DFT results

formula, symmetry, case, method, remark, result
rhombohedral Bi2Se3, R-3m, "Y on Bi's site, with the pure elements as reservoirs", hybrid DFT (HSE06), a hybrid suits this metal reservoir poorly; not checked against measurements, ΔH_f (E_F = E_VBM + E_g/2) -4.34 eV; ground-state defect charge for E_F − E_V = E_g/2 0.00 e; energy of formation for net charge 0 with the electron chemical potential at the VBM -4.34 eV
hexagonal lanthanum(III) oxide, -, "substitutional Cu on the La site, atoms exchanged with reservoirs of the pure elements", hybrid DFT (HSE06), a hybrid suits this metal reservoir poorly; not checked against measurements, ΔH_f (E_F = E_VBM + E_g/2) 7.42 eV; ground-state defect charge for E_F − E_V = E_g/2 -2 e; energy of formation for net charge +3 with the electron chemical potential at the VBM 5.38 eV; energy of formation for net charge +2 with the electron chemical potential at the VBM 6.23 eV; energy of formation for net charge +1 with the electron chemical potential at the VBM 7.39 eV; energy of formation for net charge 0 with the electron chemical potential at the VBM 8.67 eV
2H-molybdenum ditelluride, -, "interstitial Ti atom, atoms exchanged with reservoirs of the pure elements", hybrid DFT (HSE06), a lower state may be missing; a hybrid suits this metal reservoir poorly; not checked against measurements, ΔH_f (E_F = E_VBM + E_g/2) 0.25 eV; ground-state defect charge for E_F − E_V = E_g/2 0.00 e; energy of formation for net charge +2 with the electron chemical potential at the VBM -0.13 eV; energy of formation for net charge 0 with the electron chemical potential at the VBM 0.25 eV; energy of formation for net charge -1 with the electron chemical potential at the VBM 1.10 eV; energy of formation for net charge -2 with the electron chemical potential at the VBM 2.23 eV
Ga7AlAs8, "F-43m, no. 216", "substitutional Er on the Al site, chemically ordered alloy, elemental reservoirs (Δμ_i = 0 for all species)", hybrid DFT (HSE06), the guest's 4f shell is frozen; not checked against measurements, ΔH_f (E_F = E_VBM + E_g/2) 0.07 eV; ground-state defect charge for E_F − E_V = E_g/2 0.00 e; energy of formation for net charge 0 with the electron chemical potential at the VBM 0.07 eV
InAlP2, "P-4m2, no. 115", "substitutional B on the P site, atoms exchanged with reservoirs of the pure elements", rev-vdW-DF2 with HSE06 band edges, not checked against measurements, ΔH_f (E_F = E_VBM + E_g/2) 2.78 eV; ground-state defect charge for E_F − E_V = E_g/2 -2 e
1T-HfS2, P-3m1, "B on S's site, in the growth that favours it most, with chemical potentials relative to the elements of -0.16 eV for B and -1.23 eV for S", r2SCAN+rVV10 with HSE06 band edges, not checked against measurements, ΔH_f (E_F = E_VBM + E_g/2) 3.95 eV
Ga3AlP4, "P-43m, no. 215", "interstitial O atom, chemically ordered alloy, elemental reservoirs (Δμ_i = 0 for all species)", rev-vdW-DF2 with HSE06 band edges, a lower state may be missing; not checked against measurements, ΔH_f (E_F = E_VBM + E_g/2) -1.76 eV; ground-state defect charge for E_F − E_V = E_g/2 0.00 e
ferroelectric lithium tantalate, -, "interstitial Pd atom, atoms exchanged with reservoirs of the pure elements", hybrid DFT (HSE06), a lower state may be missing; the guest may have taken a host atom's site; a hybrid suits this metal reservoir poorly; not checked against measurements, ΔH_f (E_F = E_VBM + E_g/2) 2.21 eV; ground-state defect charge for E_F − E_V = E_g/2 2 e; energy of formation for net charge +4 with the electron chemical potential at the VBM -7.82 eV; energy of formation for net charge +3 with the electron chemical potential at the VBM -5.54 eV; energy of formation for net charge +2 with the electron chemical potential at the VBM -3.22 eV; energy of formation for net charge +1 with the electron chemical potential at the VBM 0.13 eV